Simulation summary

r2SCAN meta-GGA gives rhombohedral PdPt<sub>2</sub>Bi<sub>2</sub> (R-3m) a nearest neighbours (Pt–Bi) of 2.74 Å and a nearest neighbours (Pd–Pt) of 2.84 Å.

r2SCAN meta-GGA gives rhombohedral Au<sub>2</sub>SbTe (R-3m) a nearest neighbours (Au–Sb) of 2.84 Å and a nearest neighbours (Au–Te) of 2.90 Å.